r2SCAN+U, with HSE06's ε∞ gives cubic O4 Si1 V2 (space group Fd-3m, no. 227) a static k value of 7.8.
the Bethe-Salpeter equation for an X-ray absorption spectrum (on r2SCAN's bands) gives CO2-III (space group Cmce, no. 64) a X-ray absorption cross section at the first maximum of the oxygen K edge from the Bethe–Salpeter equation of 6.18 Mb.
the Boltzmann equation for a metal (on r2SCAN's electron-phonon coupling, with PBEsol's spin-orbit correction) predicts that Au4In3Pb3 (space group P3m1) has a conduction-electron mean free path at 300 K calculated with r2SCAN plus any correction for spin-orbit interaction of 6.4 nm, a resistivity due to phonon scattering at 300 K, calculated with the r2SCAN functional and any correction for spin-orbit interaction of 30.55 micro-ohm cm, a line resistivity at 8 nm linewidth and 300 K (square cross-section, r2SCAN with any spin-orbit coupling correction) of 45.2 micro-ohm cm, a r2SCAN Drude scattering time τ of electrons at 300 K, including any SOC correction of 7.3 fs, an electrical resistivity anisotropy ratio (max/min) of 1.55 and a minimum eigenvalue of the electron-phonon resistivity tensor ρ_e-ph at 300 K of 26.93 micro-ohm cm.
r2SCAN+rVV10 predicts that a (2-1-13)-oriented surface of rhombohedral Ag3 Sn1 Te3 (space group R-3, no. 148) has a work function Φ of 5.12 eV.
r2SCAN+rVV10 predicts that Bi3AsTe2 (space group C2/c) has a volume per atom of 30.8 Å³ per atom.
G0W0 from r2SCAN gives HfTi2Sn (space group Cmcm) an inelastic lifetime τ of 2 eV electrons in the G0W0 approximation of 4.1 fs, an inelastic mean free path of electrons at 2 eV from one-shot GW of 0.8 nm, an inelastic mean free path of electrons at 5 eV from one-shot GW of 0.3 nm, a G0W0 quasiparticle lifetime of holes 2 eV below the Fermi level of 3.3 fs and a hole IMFP at 2 eV (G0W0) of 0.79 nm.
r2SCAN+rVV10 predicts that orthorhombic Pb3 Sn1 Te4 (space group Cmmm, no. 65) (temperature: 300) has a c-axis phonon thermal conductivity κ_ph at T = 300 K (Boltzmann transport equation, r²SCAN meta-GGA) of 1.12 W m⁻¹ K⁻¹.
a photodiode's simulation (drift-diffusion, with HSE06's gap and carriers and r2SCAN's spectrum) predicts that La2GaN3 (space group C2/c) has an efficiency-bandwidth product of 0.00 GHz.